DFT results

Au3Cu (Pm-3m), +2% uniaxial strain along [001]
functional: EAM (force field)
energy difference ΔE with respect to the unstrained lattice: 1.233 meV atom⁻¹
σ_uniaxial (tensile > 0): 1.287 GPa

S5SeSn3 (P3m1, trigonal), -0.75% (0001) biaxial strain
functional: PBE+D3(BJ)
energy difference ΔE with respect to the unstrained lattice: 1.212 meV atom⁻¹
avg. in-plane stress (+ = tension): -1.097 GPa

niobium arsenide (I41md, tetragonal), +1.5% axial strain in the [100] direction
functional: PBE
energy difference ΔE with respect to the unstrained lattice: 2.030 meV atom⁻¹
σ_uniaxial (tensile > 0): 2.505 GPa

HfNbCr2Mo4 (P4/mmm), -1% uniaxial strain along [001]
functional: PBEsol
energy difference ΔE with respect to the unstrained lattice: 1.611 meV atom⁻¹
σ_uniaxial (tensile > 0): -3.229 GPa

W-Mo compound WMo2 (C2/m, monoclinic), -1% (001) biaxial strain
functional: PET-OMAD-S (machine-learned potential)
energy difference ΔE with respect to the unstrained lattice: 3.929 meV atom⁻¹
avg. in-plane stress (+ = tension): -4.161 GPa

ordered GaP0.5As0.5 (Cm, monoclinic), +1.5% (001) biaxial strain
functional: PET-OMAD-S (machine-learned potential)
energy difference ΔE with respect to the unstrained lattice: 3.792 meV atom⁻¹
avg. in-plane stress (+ = tension): 1.872 GPa

rhombohedral perovskite lanthanum chromite, -0.75% axial strain in the [0001] direction
functional: MACE-MPA-0 (machine-learned potential)
energy difference ΔE with respect to the unstrained lattice: 0.382 meV atom⁻¹
σ_uniaxial (tensile > 0): -1.337 GPa

ordered Mg0.5Zn0.5O (R-3m, rhombohedral), -2.25% axial strain in the [0001] direction
functional: PET-OMat-S+D3(BJ) (machine-learned potential)
energy difference ΔE with respect to the unstrained lattice: 4.071 meV atom⁻¹
σ_uniaxial (tensile > 0): -5.878 GPa